Simulation summary

Compound	Symmetry	Method	Result	measured
Lu7Pt16Cu8Si	P4/mmm, no. 123	r2SCAN	bulk modulus 175 GPa	-
Tl16SrLa15Ti15VO64	P4mm	r2SCAN+U+rVV10	volume 14.8 Å³/atom	-
Ca4Bi9CdSbO30	P3	HSE06	calculated band gap with spin-orbit coupling 2.49 eV	-
Cu2Te3I2	R-3m, no. 166	r2SCAN+rVV10	net magnetic moment 0.00 μB/atom	-
CaTi2O5	Cmmm, no. 65	HSE06	calculated band gap 2.96 eV	-
beryllium silicate	Cc, no. 9	HSE06	formation energy -2.83 eV/atom	Be2SiO4 (phenacite, R-3): formation enthalpy -512.5 kcal/mol (298 K)
Y2SeS2	Ibca	HSE06	calculated band gap 2.82 eV	-
BaSrCaH4F2(101) surface	I4mm, no. 107	r2SCAN	surface energy 0.42 J/m2	-